formula, method, remark, Al atom height h relative to the outer atomic plane of the sheet at charge 0 [Å], QB(Al) at q = 0 [e], "M_tot (spin only, q = -1) [Bohr magnetons]", d(Al–S) to the nearest neighbour at q = -1 [Å], Al atom height h relative to the outer atomic plane of the sheet at charge -1 [Å], QB(Al) at q = -1 [e]
an adatom of Al on the S face on free-standing monolayer MoSSe (Janus 2H), DFT-HSE06, "such sites, shapes and spins missed their lab check", 1.77, 0.98, 2, 2.51, 1.71, 0.95